First-principles data

According to Boltzmann equation in r²SCAN, SnCdCu2Se3S (space group Cm) (remark: without scattering by electrons) has a ratio of the lattice thermal conductivity in r2SCAN at 300 K in the best direction to that in the worst of 1.21, a lattice thermal conductivity in r2SCAN at 300 K in the worst direction of 4.46 W/(m K) and a mean lattice thermal conductivity at 300 K by the Boltzmann equation in r2SCAN of 4.85 W/(m K).
According to perturbation theory (r²SCAN), InScO3 (space group P63cm) has an electronic permittivity, as AMSET was given it of 4.4.
According to r²SCAN+D4, AlCuGeS4 (space group I-4) has a density of 3.50 g/cm³ and an energy above competing phases of -3 meV/atom. Experiment gives AlCuGeS4 (tetragonal) a density of 3.4 g/cm³ (calculated from lattice parameters, X-ray).
According to the Boltzmann equation for a metal (on r²SCAN's electron-phonon coupling, with PBEsol's spin-orbit correction), rock-salt GaTe (space group Fm-3m) has a mean free path of electrons at 300 K in r2SCAN, with any correction for spin-orbit coupling of 6.3 nm, a phonon-limited resistivity at 300 K of 17.70 μΩ cm, a resistivity at 300 K of a square wire 8 nm wide in r2SCAN, with any correction for spin-orbit coupling of 25.9 μΩ cm, a Drude lifetime of the electrons at 300 K in r2SCAN, with any correction for spin-orbit coupling of 4.8 fs, a ratio of the highest to the lowest resistivity by direction in r2SCAN, with any correction for spin-orbit coupling of 1.00 and a phonon-limited resistivity at 300 K along the best direction in r2SCAN, with any correction for spin-orbit coupling of 17.70 μΩ cm.
According to r2SCAN, Be2MgTe3 (space group Cc) has a lattice thermal conductivity along a at 300 K by the Boltzmann equation in r2SCAN of 15.81 W/(m K), a lattice thermal conductivity along b at 300 K by the Boltzmann equation in r2SCAN of 14.65 W/(m K), a lattice thermal conductivity along c at 300 K by the Boltzmann equation in r2SCAN of 15.47 W/(m K), a free path beyond which half of the heat is carried at 300 K by the Boltzmann equation in r2SCAN of 132.4 nm, a mean lattice thermal conductivity with one isotope of each element at 300 K by the Boltzmann equation in r2SCAN of 17.28 W/(m K) and a share of the heat-carrying phonons' scattering that is by four-phonon collisions at 300 K by the Boltzmann equation in r2SCAN of 9.5 %.
At the PBEsol level, half-Heusler RuVSb (compare: mixture) shows a band gap in PBEsol of 0.16 eV.
According to r²SCAN+rVV10, RuMoNb6(213) surface (space group I4/mmm) has a work function of 3.85 eV.
According to r2SCAN, In3Pd2Ba (space group Cmcm) has a phonon-limited resistivity at 300 K along the best direction in r2SCAN, with any correction for spin-orbit coupling of 38.90 μΩ cm.
According to r2SCAN, AlGd3O(221) surface (space group Pm-3m) has a work function of 3.14 eV.
According to r2SCAN, Cd4Pt4K3 (space group I-43m) has a bulk modulus of 59 GPa.
According to full matrix elements in PBEsol, on HSE06's bands, SbSe2 (space group C2/m) (remark: not converged) has a hole mobility from full matrix elements of 170 cm²/(V s).
At the r2SCAN level, the (001) surface of HfGeO4 (space group I41/a) shows a surface energy of 1.19 J/m2.